Simulation summary

We ran r2SCAN on r2SCAN+rVV10 geometries on intact adsorbed Mo(NMe2)4 on hydroxylated α-cristobalite SiO2(101) (single silanols, 4.9 OH/nm²) (surface coverage 0.61 nm⁻²) and found that its adsorbate-induced vacuum level shift relative to the adsorbate-free surface is -0.58 eV.
When the etch step (*Ge)GeH2(OH) + HF(g) → *GeH + GeH2F(OH)(g) (HF breaking the last Ge-Ge back bond) on Ge(111) with a single hydrogen atom chemisorbed on each first-layer germanium atom (1.25 nm² slab model) is calculated with HSE06-D3(BJ)//r2SCAN+rVV10 with a ωB97M-V cluster correction (remark: not checked against measurements), the adsorption energy ΔE_ads of the unreacted species (more negative = more strongly bound) is -0.49 eV, the reaction energy ΔE_r (free reactants → free products) is -0.05 eV, the E(adsorbed products) − E(separated reactants) is -0.30 eV and the desorption energy E_des of the volatile product is 0.26 eV.
We ran r2SCAN on HSE06 geometries on Y_{Sn} in tetragonal rutile SnO2 (charge 0, spin 1/2, about Cs symmetry, nucleus: O with 2 Sn at 2.14 to 2.15 Å and 1 Y at 2.38 Å, with the most spin) and found that its nuclear quadrupole coupling constant of ¹⁷O is -8.55 MHz and its Voronoi atomic spin population ρ is 0.631 electrons.
We ran r2SCAN+rVV10//rev-vdW-DF2 on the reaction CCHCH2O* + O* → CCHCHO* + OH* on Pt(111) (remark: not checked against measurements) and found that its surface reaction energy ΔE, each adsorbate in its own cell is -0.54 eV.
We ran r2SCAN with semicore states on an O atom (bonded to 2 In and 2 Ga at 1.93 to 2.46 Å) in amorphous In-Ga-Zn oxide (In:Ga:Zn = 3:2:1) (defect-free, quenched sample 8) (remark: such values missed their lab check; a learned potential made the glass) and found that its nuclear quadrupole coupling constant C_Q of ¹⁷O is 2.76 MHz.
We ran PBE0-D3(BJ)//ωB97X-D3(BJ) on the product complex for the gas-phase ligand-exchange reaction Ga(C2H5)3 + Ga(CH3)3 → Ga(C2H5)2(CH3) + Ga(C2H5)(CH3)2 (spin-zero state) (remark: not checked against measurements) and found that its enthalpy relative to the separated reactants at 298 K is -39.7 kJ/mol.
When Ti on Al's site near the interface of amorphous Al2O3 on amorphous InGa3Zn2O8 (0.0 Å into the amorphous InGa3Zn2O8 from interface 1, at a site bonded to 5 O) is calculated with HISS (remark: one site in one model; one charge is only metastable; the glass itself may hold the carrier), the defect level (+1/0) above E_V of a-InGa3Zn2O8 is 3.98 eV.
We ran optB88-vdW on rev-vdW-DF2 geometries on an ordered monolayer of the phosphonic acid C6H6F9O3P (R-PO(OH)2 → RPO3H* + H*, R = 1H,1H,2H,2H-perfluorohexyl, H* on a surface anion) on bare rutile TiO2(110) (coverage 2.61 molecules nm⁻², 1 per surface cell) (remark: this kind of calculation missed its lab check; sensitive to the slab's thickness; such changes were mostly too negative) and found that its coating-induced vacuum level shift without band bending is 0.23 eV.
We ran rev-vdW-DF2 on the reaction RhCl(CO)2* → RhCl(CO)* + CO* on Rh(111) precovered with 15.9 Zn per nm² (1.01 nm² cell) and found that its Rh–C distance in the transition state, breaking bond is 2.98 Å, its TS imaginary mode frequency with a frozen slab (absolute value) is 39 cm^-1, its net Bader charge of the adsorbate at the transition state is -0.91 e and its zero-point energy contribution to the forward activation barrier is -0.03 eV.
We ran LDA on the 8-formula-unit perovskite SrZrO3 cell containing 1 N and 1 F in place of O atoms (minimum-energy configuration among those sampled, fully optimized, P1 symmetry, a ≤ b ≤ c in pseudocubic notation) (remark: not checked against measurements) and found that its a-axis lattice constant is 4.043 Å, its b-axis length is 4.053 Å, its lattice parameter c is 4.092 Å, its V per formula unit is 67.04 Å^3, its mean interoctahedral B–X–B bond angle is 153.8 degrees and its max(abs(α − 90°), abs(β − 90°), abs(γ − 90°)) is 0.6 degrees.
We ran harmonic transition-state theory on rev-vdW-DF2 on the reaction Ir(EtCp)* + O* → Ir(cyclo[C(CH2CH2)CHCHCHCH])* + OH* on Ir(100) (remark: this method missed its lab check on barriers) and found that its log10 of the forward rate coefficient in s⁻¹ per surface site at 200 °C, for unit coverages of the reactants is 1.5, its log10 of the forward rate coefficient in s⁻¹ per surface site at 300 °C, for unit coverages of the reactants is 3.3 and its log10 of the forward rate coefficient in s⁻¹ per surface site at 400 °C, for unit coverages of the reactants is 4.5.
We ran ωB97X-D3(BJ) on gaseous BCpMe2⁻ (doublet, anion of: (cyclopentadienyl)dimethylborane) and found that its vibrational zero-point energy is 4.293 eV.
We ran r2SCAN+rVV10 on a top Zr atom (originally bonded to 6 F) carrying 1 Br (the surface has 1 F fewer) on amorphous ZrF4 (1.39 nm² cell) (remark: one site of one small amorphous model) and found that its atoms-in-molecules (AIM) Bader charge of Zr is 2.75 e, its outward displacement of the Zr atom is 0.00 Å, its shortest Zr–surface bond length is 2.02 Å and its residual coordination number of the Zr atom to the surface is 5.
We ran r²SCAN on an additional Ar atom in a-Ti37Al27C36 (in one cell, at the most stable site, with nearby atoms Al 2.62, Ti 2.66, Ti 2.72, Ti 2.80, C 2.81, C 2.97, C 2.97 Å away) (remark: a most stable site has a host atom moved to another place, and a lower one may have been missed; a learned potential made the glass) and found that its Bader effective charge of Ar is -0.19 e, its est. partial vol. of Ar is 18.2 Å^3 and its displacement of the most displaced host atom (Ti) is 4.55 Å.
When tetragonal (P42/nmc) Hf0.5Zr0.5O2 co-doped with La on 12.5% and Ti on 6.25% of the cation sites, with compensating vacancies on 3.12% of the O sites (zero stress, one Hf13Zr13La4Ti2O62 special quasirandom structure (SQS)) is calculated with r²SCAN (remark: the same calculation in r2SCAN+rVV10 missed its lab check; the tetragonal cell is distorted, and is tetragonal only on average), the mean static k value at fixed strain is 29.2, the minimum principal value of the static relative permittivity tensor at fixed strain is 26.0, the intermediate principal static dielectric constant at constant strain is 29.2 and the ε_max^S (static, largest principal value) is 32.3.
When SiCl4* dissociation into SiCl3* and Cl* on Si-terminated Mo3Si(110) with 8.9 preadsorbed C atoms per nm² (lateral cell area: 1.35 nm²) is calculated with r2SCAN+rVV10//rev-vdW-DF2 (remark: not checked against measurements; the surface itself rearranges; an adsorbed state may be short-lived; may include a further rebuilding of the surface), the surface reaction energy ΔE, each adsorbate in its own cell is -1.21 eV.
We ran HSE06 on the nitrogen vacancy with an added chlorine atom near the interface of SiO2 deposited on the polar faces of GaN (depth 1.3 Å in the GaN, Ga-polar (0001) face against SiO2, interface 1) (remark: one site in one model) and found that its spin-only total magnetic moment of the supercell, charge state +2 is 0.00 μB, its closest-neighbor bond length of the Cl atom, to Ga, charge state +2 is 2.389 Å and its Q(Cl) from IAO analysis, charge state +2 is 0.00 e.
When N on O's site with added H near the interface of amorphous HfO2 on amorphous InGa3Zn2O8 (0.6 Å into the amorphous InGa3Zn2O8 from interface 1) is calculated with r²SCAN (remark: one site in one model; includes a wider rearrangement of the stack; an unsure charge correction; the passivant doesn't stay bonded at the defect; not checked against measurements), the passivation reaction energy referenced to H2 molecules, with the Fermi level at mid-gap of amorphous InGa3Zn2O8 (negative = exothermic) is -2.27 eV.
When a C atom (bonded to H, O and 2 C; C-O 1.44 Å, C-C 1.51 Å; one of 3 alike) of intact adsorbed Ti(OiPr)4 on bare Cu(111) (coverage 0.67 per nm²) is calculated with r2SCAN ΔSCF on r2SCAN+rVV10 geometries (remark: its lab check passed, but had no case like this), the C 1s core-level binding energy relative to E_F (calibrated against one experimental peak) is 286.45 eV.
When a near-interface Si dangling bond (three N neighbours) with an extra H, Si3N4 on GaN(1-100) (within non-crystalline Si3N4, 5.0 Å from interface no. 2) is calculated with r²SCAN (remark: one site in one model; this method missed its lab check), the Si–H separation at charge state 0 is 1.461 Å, the harmonic wavenumber of the Si-H stretching vibration for charge state 0 is 2344 cm^-1, the anharmonic Si-H stretch wavenumber, charge state 0 is 2284 cm^-1, the harmonic Si-D stretching-mode wavenumber in the 0 charge state is 1686 cm^-1 and the Si-D local vibrational mode (LVM) frequency with anharmonic correction, charge state 0 is 1655 cm^-1.
We ran HSE06 on the Mn_{Ga}–V_{Ga} pair in GaN (charge +2, spin 5/2, about Cs symmetry, nucleus: Mn with 4 N at 1.68 to 1.87 Å, part of the defect and with the most spin) (remark: not checked against measurements; a state with opposed spins is lower; the ground state is unsure; the sign means little, as η is near 1) and found that its ⁵⁵Mn NQCC (eQV_zz/h) is 26.4 MHz and its EFG asymmetry parameter η is 0.96.
When SiH2I adsorbed on Si-terminated IrSi(011) (axes b < a < c) precovered with 8.9 Cl per nm² (lateral cell area: 1.57 nm²) is calculated with RPBE//rev-vdW-DF2 (remark: the same calculation in rev-vdW-DF2 missed its lab check on clean surfaces), the E_f [SiH4(g)/HI(g)/H2(g) reference] is -0.46 eV.
We ran HSE06 on the La_{Zr}–Y_{Hf} pair in ordered Hf0.5Zr0.5O2 (Pc) (polar orthorhombic phase, Hf and Zr in alternate (001) planes, charge -1, spin 1/2, about C1 symmetry, nucleus: Hf with 7 O at 2.01 to 2.34 Å, 2.06 Å from the atom with the most spin) (remark: this charge is never the stable one; the isotropic part lacks core polarization) and found that its ¹⁷⁷Hf A-tensor eigenvalue of smallest magnitude is -23.5 MHz, its intermediate-magnitude principal value of the ¹⁷⁷Hf hyperfine tensor is -24.4 MHz and its largest-magnitude principal value of the ¹⁷⁷Hf hyperfine tensor is -27.1 MHz.
When the band of the Hf-O stretch of O bonded to three Hf (mixed with the antisymmetric Hf-O stretch of OH bonded to two Hf; antisymmetric Hf-O stretch of O bonded to three Hf; the higher in wavenumber of 2 such; one mode per cell) at the reacting site after the step O-H* + O-HfCl3* → (O)2HfCl2* + HCl (earlier: HfCl4 binds at O-H and loses Cl as HCl; one surface proton had also moved) on hydroxyl-covered monoclinic HfO2(001) with 7.6 bridged OH groups per nm² (A_cell = 1.1 nm²) is calculated with rev-vdW-DF2 (remark: such values missed their lab check in r2SCAN+rVV10; the product may have lower forms; less sure, as it couples to atoms that were held), the harmonic frequency is 437 cm^-1.